TM gives Ga3InP2Sb2 (space group Cmm2, #35) (P1 configuration) (remark: doubtful: it includes the strain energy of another functional's geometry) a ΔE relative to the Cmm2 configuration of 0.004 meV per atom.
optB88-vdW predicts that AsGa2In2P3 (space group Cc, #9) (remark: doubtful: it includes the strain energy of another functional's geometry) has a ΔE relative to the Cmm2 configuration of 8.792 meV per atom.
HSE06 gives In2Ga2PAs3 (space group F-43m) a ΔE relative to the Cmm2 configuration of 13.01 meV per atom.
HSE06 predicts that In3AlP2Sb2 (space group Amm2) (remark: doubtful: it includes the strain energy of another functional's geometry) has a ΔE relative to the Cmm2 configuration of 6.031 meV per atom.
HSE06 gives Li3NbS2Se2 (space group Cc) (Cc order with 53% unlike pairs) (remark: doubtful: a label or description may not fit the structure that was computed) a ΔE relative to the Cmm2 configuration of 0.930 meV per atom.
HSE06 gives MoO8V2 (space group C2, #5) (remark: doubtful: it includes the strain energy of another functional's geometry) a ΔE relative to the Cmm2 configuration of 6.371 meV per atom.